Computed values

[r2SCAN meta-GGA] CrIr3 (Pm-3m), at 300 K: frequency below which heat is carried (50%) = 101 cm-1, frequency below which heat is carried (90%) = 166 cm-1
[r2SCAN+U] MoVF6 (R-3, rhombohedral), evaluated at temperature T = 600 K: frequency below which heat is carried (50%) = 66 cm-1, frequency below which heat is carried (90%) = 207 cm-1
[r2SCAN meta-GGA] Ca6N2Se3 (R-3c), at 600 K: frequency below which heat is carried (50%) = 57 cm-1, frequency below which heat is carried (90%) = 215 cm-1
[r2SCAN+rVV10] InLaBa3Se6 (R-3c, rhombohedral), evaluated at temperature T = 300 K: frequency below which heat is carried (50%) = 36 cm-1, frequency below which heat is carried (90%) = 107 cm-1
[r2SCAN+U] 6H-Ru2FeBa3O9, evaluated at temperature T = 300 K: frequency below which heat is carried (50%) = 58 cm-1, frequency below which heat is carried (90%) = 178 cm-1
[r2SCAN meta-GGA] Ta2MnSe4 (C2/m, monoclinic), evaluated at temperature T = 300 K: frequency below which heat is carried (50%) = 51 cm-1, frequency below which heat is carried (90%) = 130 cm-1
[r2SCAN meta-GGA] AlBiSr2S5 (Cmc21, orthorhombic), evaluated at temperature T = 300 K: frequency below which heat is carried (50%) = 39 cm-1, frequency below which heat is carried (90%) = 209 cm-1
[r2SCAN+U] BaMo2P4O14 (C2/c, monoclinic), evaluated at temperature T = 600 K: frequency below which heat is carried (50%) = 59 cm-1, frequency below which heat is carried (90%) = 275 cm-1
[r2SCAN meta-GGA] Ca4SiP4 (P42/nmc, tetragonal), evaluated at temperature T = 300 K: frequency below which heat is carried (50%) = 62 cm-1, frequency below which heat is carried (90%) = 157 cm-1
[r2SCAN+rVV10] ordered HgGeAs1.5P0.5 (C2, monoclinic), evaluated at temperature T = 600 K: frequency below which heat is carried (50%) = 35 cm-1, frequency below which heat is carried (90%) = 114 cm-1
[r2SCAN+U] V4Mn2Ba3O14F2 (C2/m, monoclinic), evaluated at temperature T = 600 K: frequency below which heat is carried (50%) = 45 cm-1, frequency below which heat is carried (90%) = 405 cm-1
[r2SCAN meta-GGA] double perovskite MgLa2GeO6, evaluated at temperature T = 600 K: frequency below which heat is carried (50%) = 98 cm-1, frequency below which heat is carried (90%) = 524 cm-1
[r2SCAN+U+rVV10] MoBr3 (P63/mcm, hexagonal), evaluated at temperature T = 300 K: frequency below which heat is carried (50%) = 39 cm-1, frequency below which heat is carried (90%) = 209 cm-1
[r2SCAN+rVV10] ZnTbCsSe3 (Cmcm, orthorhombic), evaluated at temperature T = 600 K: frequency below which heat is carried (50%) = 39 cm-1, frequency below which heat is carried (90%) = 108 cm-1
[r2SCAN meta-GGA] GaPtO4 (I41md, tetragonal), evaluated at temperature T = 600 K: frequency below which heat is carried (50%) = 83 cm-1, frequency below which heat is carried (90%) = 189 cm-1
[r2SCAN meta-GGA] PdMgLa2O6 (P21/c, monoclinic), evaluated at temperature T = 600 K: frequency below which heat is carried (50%) = 53 cm-1, frequency below which heat is carried (90%) = 193 cm-1